Ge3AsO4F3 (R3)
functional: r2SCAN
electron band mass: 1.46 m_0